Computed values

FeCoPt<sub>2</sub> (space group P4/mmm, no. 123)
functional: HSE06
average DOS within approximately ±0.4 eV of the Fermi level: 0.321 states/eV per atom
spin polarization near the Fermi level: -35.32 %
largest local spin magnetic moment μ<sub>spin</sub>: 3.650 μB

Sc3SiO (space group Pm-3m)
functional: r²SCAN
average DOS within approximately ±0.4 eV of the Fermi level: 0.845 states/eV per atom
maximum zone-centre phonon frequency ω<sub>max</sub> of the modelled cell: 532.1 cm^-1